Calculated properties

Q: What does DFT (PBEsol) give for B (Si site) at the Si-term. CoSi2(111)/Si-term. 3C-SiC(111) coincidence interface (one impurity atom per 1.10 nm², near-coincidence match of 9:13 surface cells, in-plane rotation 13.9°, misfit accommodated by straining SiC 1.5% and 1.5%) (remark: the same calculation in r2SCAN missed its lab check; an idealized interface, with no sites tried inside the SiC)?
A: The change in Griffith work of interfacial separation per solute atom (Rice-Wang, negative if embrittling), solute on the CoSi2 fracture surface is -0.01 eV.

Task: estimate the r2SCAN-D4//PBE0-D3(BJ) result for the gas-phase reaction NbEt5 → NbEt4 + Et (remark: not checked against measurements).
Answer: bond dissociation enthalpy at 298 K 171.4 kJ/mol

Q: What does harmonic transition-state theory on RPBE//rev-vdW-DF2 give for CH* ⟶ C* + H* on Al3Ti(110) with Al termination?
A: The base-10 logarithm of the forward reaction rate constant in s⁻¹ at 200 °C is 0.7, the base-10 logarithm of the forward reaction rate constant in s⁻¹ at 300 °C is 2.9, the base-10 logarithm of the forward reaction rate constant in s⁻¹ at 400 °C is 4.4 and the log10 k_b (s⁻¹ per site, unit coverages) at 300 °C is 9.9.

Q: What does RPBE ΔSCF on r2SCAN+rVV10 geometries give for a surface O atom (bonded to 3 Ti; accepting an H bond from N; 0.1 Å below the adsorbate-free surface's top heavy atom) beside reacted trimethyl(pyrrolidino)silane (turned into C7H18NSi (with H from the slab, with no bond to the surface)) on O-terminated TiN(111) (1 ML of O on the sites of the next N layer, with H on one third of the O atoms) (surface coverage 1.08 nm⁻²) (remark: its lab check passed, but had no case like this; an idealized termination; other products may be lower; the hole is probably overscreened in this small cell)?
A: The O 1s BE (vs. E_F, one-point calibration to experiment) is 530.32 eV.

Task: estimate the PBEsol ΔSCF on HSE06 geometries result for a Si atom (bonded to 3 O at 1.63 to 1.66 Å and 1 Si at 2.42 Å; 1.4 Å from the defect's centre; 2.5 Å into the amorphous SiO2 from the interface) at an O vacancy (charge 0; 3.1 Å into the amorphous SiO2 from the interface) in a stack of SiO2 on Si(001) (remark: atoms' shifts narrowly missed their lab check; one small model of the interface; the frozen core made Si's shifts 12% too large in test molecules).
Answer: ΔBE (Si 2p, same atom, with defect minus without) -0.58 eV, initial-state Si 2p binding energy shift relative to the same atom in the defect-free structure -0.16 eV and final-state contribution to the Si 2p core-level shift relative to the same atom without the defect -0.42 eV

Task: estimate the r2SCAN meta-GGA result for m-HfO2 (101) twin boundary.
Answer: nearest-neighbor Hf-Hf distance 3.29 Å, closest Hf-O distance 2.02 Å and nearest-neighbor O-O distance 2.47 Å

Q: What does PBE0-D3(BJ)/SMD//B3LYP-D4 give for water-induced rupture of the Ge–Ge bond in the model germanium cluster Ge(GeH3)(OH)2-GeH3 with the aid of NH3 in aqueous medium (associative attack at 1 molar etchant, with 3 more water molecules included explicitly) (remark: this method missed its lab check; in ωB97M-V/SMD it lies below a neighboring minimum, so is no barrier from that side)?
A: The relative Gibbs energy of TS1 (Ge-O bond forming and H transfer, 25 °C, separated reactants taken as zero) is 49.5 kJ/mol.

Task: estimate the a collision-limit estimate on PBE0-D3(BJ) result for the gas-phase reaction Te(NH2)2 → Te(NH2) + NH2 (remark: not checked against measurements).
Answer: log10 of an upper bound on the high-pressure rate constant in s⁻¹ at 200 °C -6.5, log10 of an upper bound on the high-pressure rate constant in s⁻¹ at 300 °C -2.2 and log10 of an upper bound on the high-pressure rate constant in s⁻¹ at 400 °C 0.8

Task: estimate the transition-state theory on optB88-vdW//r2SCAN+rVV10 result for tricarbonyl(trimethylenemethane)ruthenium adsorbed on a full inhibitor layer of butylphosphonic acid (bound by BuPO3H2 → PC4H10O3* + H*; 3.8 per nm²) on bare C54-TiSi2(001) (1.57 nm² cell, gas at 10 Pa) (remark: not checked against measurements; the slab has a lower form; with estimated vibrations).
Answer: log10 θ_mol,eq (fractional, non-reactive) at 250 °C -5.4

Task: estimate the rev-vdW-DF2//r2SCAN+rVV10 result for the reaction Ru(tmm)(CO)3 → Ru(tmm)(CO)2* + CO* (Ru(tmm)(CO)3 = tricarbonyl(trimethylenemethane)ruthenium) at a full inhibitor layer of 2,2,6,6-tetramethyl-3,5-heptanedione (enol) (bound by Hthd → C11H19O2* + ½ H2; 1.3 per nm²) on bare (111) face of copper (surface cell area 1.48 nm²) (remark: not checked against measurements; the inhibitors move aside, over an unknown barrier).
Answer: reaction energy before product desorption, relative to the separated reactants -0.24 eV

Task: estimate the PBE0-D3(BJ) result for gaseous CuH.
Answer: central-atom-to-ligand Cu-H distance 1.461 Å, IAO atomic charge at the Cu center 0.25 e and Bader partial charge on the Cu centre 0.21 e

Task: estimate the DFT (PBEsol) result for interfacial Co in the Rh(111)/Si3N4(0001) coincidence interface (beta polymorph of Si3N4) (one impurity atom per 1.56 nm², near-coincidence match of 25:3 surface cells, in-plane rotation 30°, misfit accommodated by straining Si3N4 2% and 2%) (remark: the same calculation in r2SCAN missed its lab check; an idealized interface, with no sites tried inside the Si3N4; includes a transfer of charge that parted faces wouldn't have).
Answer: change in Griffith work of interfacial separation per solute atom (Rice-Wang, negative if embrittling), solute on the Si3N4 fracture surface 0.85 eV